DFT results

Bi$_{2}$La$_{4}$O$_{9}$ (space group P1, triclinic) | r²SCAN (remark: signs depend on the cell's orientation) | 42 component of the linear electro-optic tensor r: 0.96 pm/V | 23 component of the linear electro-optic tensor r: -0.63 pm/V | 53 component of the linear electro-optic tensor r: -0.60 pm/V | 13 component of the linear electro-optic tensor r: -0.38 pm/V | 51 component of the linear electro-optic tensor r: 0.33 pm/V | 32 component of the linear electro-optic tensor r: 0.28 pm/V